Simulation summary

- As1 Hf5 Sb3 (P6_3/mcm): r2SCAN density 11.93 g/cm³, cohesive energy 5.37 eV/atom, states at Fermi level 0.57 per eV per atom
- SrB4O7 (P21212): r2SCAN density 4.02 g/cm³, energy above competing phases 12 meV/atom, cohesive energy 6.68 eV/atom [measured: SrB4O7 (Pmn21): density 4 g/cm³]